Calculated properties

With r²SCAN+rVV10, we obtain for a trigonal SiTe2(0001)/cubic NaH(100) stack, coincidence cell 2 (remark: this method failed a lab check: work of separation) a work of separation of 0.252 J/m2.